Computed values

r2SCAN run on Cu₅Sn (space group P2/m) finished: D_calc = 9.188 g/cm3, average nearest-neighbour interatomic distance = 2.546 Å, mean Sn–neighbor distance (12 nearest neighbors) = 2.693 Å
r2SCAN run on TiGeSi₂O₈ (space group Immm) finished: D_calc = 4.781 g/cm3, average nearest-neighbour interatomic distance = 1.811 Å, length of lattice vector a = 5.583 Å, b-axis length = 6.119 Å, c lattice constant = 6.195 Å, mean Ge–neighbor distance (6 nearest neighbors) = 1.891 Å